First-principles data

Compound; Symmetry; Theory; Shortest Cr–Co bond length [Å]; Shortest Cr–Fe bond length [Å]; Shortest Fe–Al bond length [Å]
AlCoFeCr; F-43m, no. 216; r2SCAN; 2.49; 2.49; 2.49